Calculated properties

With DFT-PBE, we obtain for ReWMo<sub>2</sub>O<sub>12</sub> in No. 107 (remark: doubtful: it includes the strain energy of another functional's geometry) an enthalpy of mixing ΔH<sub>mix</sub> from the P4mm end members WMoO<sub>6</sub> and ReMoO<sub>6</sub> of 2.540 meV/atom.